formula & symmetry & theory & directionally averaged hole effective mass (harmonic mean) [mₑ] & Hill shear modulus [GPa] & Young's modulus E in the Hill approximation [GPa] & C$_{11}$ [GPa] & C$_{12}$ [GPa] \\
\hline
SnAl$_{2}$ZnAs$_{4}$ & I$\bar{4}$2m, tetragonal & PBEsol & 0.127 & 35.80 & 91.06 & 98.90 & 51.40 \\